Simulation summary

Within r2SCAN, ZrCu4Ge2 in P42/mnm is found to have an electrons per atom (filled shells, Ge 4p) of 3.5 and a band centre from the Fermi level (filled shells, Ge 4p) of -3.82 eV.

Within r²SCAN+rVV10, SrCa2ZnSe4 in Cmcm is found to have an electrons per atom (filled shells, Zn 3d) of 10, a band centre from the valence band top (filled shells, Zn 3d) of -6.77 eV, an electrons per atom (filled shells, Se 4p) of 5.4 and a band centre from the valence band top (filled shells, Se 4p) of -1.81 eV.